compound & case & functional & remark & result \\
\hline
Pt in place of one Mo atom 0.7 Å below the stepped Mo(321) surface & - & rev-vdW-DF2 & this method missed its lab check on pure metals & substitution energy of Pt for Mo relative to bulk Pt and bulk Mo -0.70 eV; E_segr from a like site at 4.0 Å depth to this site (negative if exothermic) -0.97 eV \\
substitutional Ru on one Si site 1.9 Å below the Si-terminated NbSi2(10-12) surface & - & BEEF-vdW on rescaled rev-vdW-DF2 geometries & the same calculation in rev-vdW-DF2 missed its lab check on pure metals & substitution energy of Ru for Si relative to bulk Ru and bulk Si 1.28 eV; E_segr from a like site at 4.1 Å depth to this site (negative if exothermic) -0.55 eV \\
single O-for-Co substitution 3.0 Å under the mixed Co–Si termination of CoSi(100) & off-site relaxation of O & BEEF-vdW on rescaled rev-vdW-DF2 geometries & the same calculation in rev-vdW-DF2 missed its lab check on pure metals; the clean slab may be magnetic; run without spin, though it may be magnetic & ΔE_subst with H2O(g) → O + H2(g) as the O source and ferromagnetic Co(s) as the Co sink 2.87 eV \\
Rh(111) slab with a single H-for-Rh substitution at 2.2 Å depth & H sits at the side of the vacancy, whose formation is included & RPBE on rescaled rev-vdW-DF2 geometries & the same calculation in rev-vdW-DF2 missed its lab check on pure metals & substitution energy (H taken from gaseous ½ H2, Rh returned to solid Rh) 1.39 eV; E_segr from a like site at 4.3 Å depth to this site (negative if exothermic) -0.45 eV \\